r2SCAN run on Na3CoO2 (space group P4_2/mnm, #136) finished: vib. free energy (50 K) = 46 meV/atom, vib. free energy (100 K) = 44 meV/atom, vib. free energy (200 K) = 29 meV/atom, vib. free energy (298 K) = 5 meV/atom, vib. free energy (600 K) = -108 meV/atom, vib. free energy (1000 K) = -316 meV/atom